Simulation summary

With r²SCAN+U, we obtain for the (10-14) surface of CaMn(CO3)2 [R-3] (ending in O over O and CaMnC2O2) a perpendicular relaxation of the outermost oxygen atoms away from the slab's central plane of -0.12 Å.
Calculations on a magnesium-for-lithium substitution in LiBeP [P4/nmm] with r²SCAN with HSE06 band edges yield a charge-state transition level (1+/0) referenced to the VBM of 1.75 eV and a charge-state transition level (1+/0) under the CBM of 0.02 eV.
Calculations on a magnesium-for-lanthanum substitution in La3ONS2 [C2/m] (on the 4i (0.2, 0, 0.67) site) with r²SCAN with HSE06 band edges yield a charge-state transition level (0/1−) referenced to the VBM of 0.81 eV and a charge-state transition level (0/1−) under the CBM of 2.12 eV.
With r²SCAN+rVV10, we obtain for Ta2MoSeS5 [Cm] an E_exf of 23.5 meV Å⁻², an exfoliation energy E_exf of 74 meV per atom, a monolayer density of states at the Fermi level of 0.42 per eV per atom, a vacuum level shift ΔE_vac across the layer of 0.14 eV and a layer thickness between outermost atomic planes of 3.27 Å.
With r2SCAN, we obtain for the (110) surface of Sc5Si2Te [I4/mcm] (ending in half a plane of Sc2Te2 over 2 Sc) a γ_surf of 1.31 J m-2.
With r2SCAN, we obtain for a (101)-oriented ZnHfN2 surface [I41/amd] (terminated by ZnN over HfN) a γ_surf of 1.22 J m-2.
Calculations on a titanium-site vacancy adjacent to a fluorine-for-oxygen substitution in anatase TiO2 with r2SCAN (remark: the host may rearrange around F_O–v_Ti(+2); the host may rearrange around F_O–v_Ti(+1)) yield a charge-state transition level (2+/1+) referenced to the VBM of 0.20 eV.
With HSE06, we obtain for a (010)-oriented La2MgZnSe5 surface [Cmc21] (terminated by Se over Se, from the bulk band edges) an ionisation energy of 6.20 eV.
Calculations on a nitrogen-for-selenium substitution in ZnRh2Se4 [Fd-3m] (growth conditions most conducive to defect formation) with r²SCAN with HSE06 band edges yield an E_form (E_F at midgap) of 3.68 eV.
Calculations on a boron-site vacancy in YBO2Se [Cmc21] with r²SCAN with HSE06 band edges (remark: further charges may be stable) yield a zero-phonon transition energy for hole capture by the q = -3 defect of 1.85 eV, a Franck–Condon shift for hole capture at charge -3 of 0.94 eV, an average phonon energy for hole capture in charge state -3 of 14 meV, a lower bound on the HR factor for hole capture at charge -3 of 64.9, a classical hole capture barrier from the configuration coordinate diagram (initial charge -3) of 0.22 eV and an E_em (radiative h⁺ capture, initial charge -3) of 0.91 eV.
With r²SCAN+U, we obtain for the (10-11) surface of alpha-Fe2O3 [R-3c] (ending in O over Fe) a magnetic moment within the atomic spheres of the uppermost Fe atoms of 3.59 μB.
With r²SCAN with HSE06 band edges, we obtain for an oxygen-site vacancy in ordered Mg0.75Hg0.25O [Cmmm] (Wyckoff position 4h (0.22, 0, 0.5), chemical potentials set by the host's decomposition phases) (remark: further charges may be stable) an E_form (E_F at midgap) of 1.55 eV.
Calculations on a neutral iridium-site vacancy in C15 YIr2 [Fd-3m] (Ir-rich chemical potentials) with r2SCAN yield a formation energy of 2.41 eV.
Calculations on the (100) surface of KAsOF4 [P21/c] (ending in K over F, from the bulk band edges) with r2SCAN yield a conduction band minimum below the vacuum level of 2.80 eV.
Calculations on the (100) surface of CuCdF4 [I4/mcm] (ending in 2 F over CuCd, from the bulk band edges) with r2SCAN yield a conduction band minimum below the vacuum level of 5.92 eV.
Calculations on a (011)-oriented CaAg2F6 surface [P-1] (terminated by F over 2 F, from the bulk band edges) with r²SCAN+rVV10 yield a conduction band minimum below the vacuum level of 6.87 eV.
With r2SCAN, we obtain for a (010)-oriented monoclinic Gd2MoO6 surface (terminated by 2 O over 2 O, 2 O and 3 Gd) a γ_surf of 1.07 J m-2.
Calculations on interstitial H in BeGeP2 [I-42d] (in the growth that favours it most) with r²SCAN with HSE06 band edges yield an E_form (E_F at midgap) of 1.93 eV.
With r²SCAN with HSE06 band edges, we obtain for Ba vacancy in Ba2SrO3 [Immm] an unpaired electron count at charge 0 of 0.00, an unpaired electron count at charge -1 of 1 and an unpaired electron count at charge -2 of 0.00.
With r²SCAN+rVV10, we obtain for the (100) surface of Ba6TeSe2S3 [C2/m] (ending in Ba2TeS over BaSeS, from the bulk band edges) a conduction band minimum below the vacuum level of 2.60 eV.
Calculations on a neutral nitrogen-site vacancy in Ti7SiN8 [Fm-3m] (24e site (0.27, 0, 0), under N-rich conditions) with r2SCAN yield an unrelaxed defect formation energy of 3.15 eV and a change in total magnetic moment of 0.0 μB.
Calculations on O migration by the interstitial mechanism in BN (hexagonal, charge 0) with HSE06 (remark: this method missed its lab check) yield a diffusion barrier in the (0 0 1) plane of 0.87 eV.
Calculations on a (001)-oriented ordered Hf0.5Zr0.5O2 surface [P21] (terminated by O over O and Hf, from the bulk band edges) with HSE06 yield a conduction band minimum below the vacuum level of 2.99 eV.
With r2SCAN, we obtain for a (101)-oriented La3Pd5Si surface [Imma] (terminated by half a plane of Pd over La) an isotropic surface stress f (tensile positive) of 0.9 N/m.